Experimentally, TiNiGe (NiTiSi type, Pnma) has a density of 7.11 g/cm³ (293 K, X-ray density, X-ray diffraction). r2SCAN gives hexagonal TiNiGe [P-62m, No. 189] a lattice constant a of 6.209 Å, a lattice constant c of 3.699 Å, a density of 7.230 g/cm³, a mean distance to the nearest neighbour of 2.460 Å, a shortest distance from Ni to its first shell of neighbours of 2.375 Å and a longest distance from Ni to its first shell of neighbours of 2.941 Å.
r²SCAN+D3(BJ) predicts that triclinic C18H10Cl2O2S2 [P-1, No. 2] (under uniaxial strain of -1.2% in the [100] direction) (remark: without LO-TO splitting) has a highest zone-center phonon of 3213 cm⁻¹.
Measurements on unstrained Fe (γ (fcc), Fm-3m) find an ordered moment of 0.7 μB (for Fe, approximate, metastable γ-Fe at low temperature). LDA (VWN) predicts that fcc elemental iron (under uniaxial strain of -0.5% in the [110] direction) has a density of states within about 0.2 eV of the Fermi level of 1.219 states/eV per atom, a mean Fermi velocity of 3.165 10⁵ m/s, a spin polarisation near the Fermi level of -22.68 % and a largest spin moment on one atom of 2.448 μB.
r²SCAN+SOC gives Cd6SnSiNF [F-43m] a formation energy of 0.14 eV per atom.
LDA predicts that orthorhombic NaBBr4 [Cmcm, No. 63] has a volume of 26.8 Å³ per atom.
rVV10+SOC predicts that rhombohedral NdHI2 [R3m, No. 160] (lattice parameters set to LaHI2 values) (remark: doubtful) has a hole mass (harmonic mean over directions) of 4.508 m_e.
r2SCAN gives monoclinic ordered WGe0.5Si1.5 [Cm, No. 8] a density of states within about 0.2 eV of the Fermi level of 0.082 states/eV per atom.
PBEsol predicts that monoclinic Sr2IrInO6 [C2/m, No. 12] (+0.75% (001) biaxial strain) has a density of states within about 0.2 eV of the Fermi level of 0.491 states/eV per atom, a spin polarisation near the Fermi level of -76.57 %, a largest spin moment on one atom of 1.080 μB, an energy relative to the unstrained cell of 0.800 meV/atom and a mean in-plane stress, positive in tension of 1.448 GPa.